Simulation summary

We ran HSE06 on the complex formed by a vanadium substitutional on Si and a Mg substitutional on Si in 4H-SiC (4H polytype, charge +1, spin 1, on the hexagonal site of Si and the quasi-cubic site of Si, about Cs symmetry, nucleus: Si with 4 C at 1.86 to 1.89 Å, 1.86 Å from the atom with the most spin, mean of 2 alike) (remark: the isotropic part lacks core polarization) and found that its smallest-magnitude principal value of the ²⁹Si hyperfine tensor is 10.3 MHz, its intermediate-magnitude principal value of the ²⁹Si hyperfine tensor is 12.2 MHz and its largest-magnitude principal component of A(²⁹Si) is 12.4 MHz.

We ran HSE06 on the complex formed by interstitial F and a substitutional Se atom in Si (charge 0, spin 1/2, about Cs symmetry, nucleus: Si with 4 Si at 2.34 to 2.36 Å, 5.79 Å from the atom with the most spin, mean of 2 alike) (remark: probably depends on the cell's size; sensitive to the k-mesh; the isotropic part lacks core polarization) and found that its smallest-magnitude principal value of the ²⁹Si hyperfine tensor is -16.0 MHz, its intermediate-magnitude principal value of the ²⁹Si hyperfine tensor is -16.2 MHz and its largest-magnitude principal component of A(²⁹Si) is -16.7 MHz.

When the complex formed by a P substitutional on Si and a Mg substitutional on Si in β-Si3N4 (P63/m, no. 176) (charge +1, spin 1, about C1 symmetry, nucleus: Si with 4 N at 1.71 to 1.74 Å, 1.74 Å from the atom with the most spin) is calculated with HSE06 (remark: the isotropic part lacks core polarization), the smallest-magnitude principal value of the ²⁹Si hyperfine tensor is 13.7 MHz, the intermediate-magnitude principal value of the ²⁹Si hyperfine tensor is 13.8 MHz and the largest-magnitude principal component of A(²⁹Si) is 14.3 MHz.